Simulation summary

According to r2SCAN+rVV10, the (010) facet of PtSr (Cmcm, no. 63) has a surface energy per unit area of 0.67 J/m^2.